Simulation summary

[PET-MAD-S 1.6 (machine-learned potential)] Sn5Ge3Si2 (space group Imm2, orthorhombic): bulk modulus = 53 GPa
[PET-OMat-S (machine-learned potential)] Sr2Cr3O3S2 (space group Pbam): bulk modulus = 66 GPa
[PET-OMat-S+D3(BJ) (machine-learned potential)] Zr2I5Cl (space group Amm2, orthorhombic): bulk modulus = 14 GPa
[GGA-PBEsol] MnNi3S4 (space group P-43m, cubic): bulk modulus = 75 GPa
[GGA-PBEsol] Hf4Zr2InBi2 (space group Amm2, orthorhombic): bulk modulus = 114 GPa
[PET-OMat-S (machine-learned potential)] TaCu2In (space group P4/mmm, tetragonal): bulk modulus = 119 GPa
[r²SCAN] Ta2Al (space group I4/mmm, tetragonal): bulk modulus = 174 GPa
[r²SCAN] Ru2Pt2PdMn2Ni (space group C2/m), on the lattice of Fe2Pt2PdMn2Ni: bulk modulus = 200 GPa
[GGA-PBEsol] trimanganese silicide (Mn3Si) (space group Pm-3n, cubic): bulk modulus = 271 GPa
[SevenNet-l3i5 (machine-learned potential)] NbTiCo10 (space group R-3, rhombohedral): bulk modulus = 156 GPa
[SevenNet-l3i5 (machine-learned potential)] ZrTiCrC (space group P-6m2, hexagonal) (remark: doubtful: it relaxed to a cell whose proportions differ from the given one's by over 8%): bulk modulus = 155 GPa
[GGA-PBEsol] LiMgAsO4 (space group I-4): bulk modulus = 53 GPa
[r²SCAN] MgZn3SSe3 (space group P3m1, trigonal): bulk modulus = 63 GPa
[PET-OMat-S (machine-learned potential)] Ti7W5 (space group Cmmm, orthorhombic): bulk modulus = 153 GPa
[GGA-PBEsol] ScAuSn (space group P-62m): bulk modulus = 103 GPa
[GGA-PBEsol] BiSeO (space group I4/mmm, tetragonal): bulk modulus = 78 GPa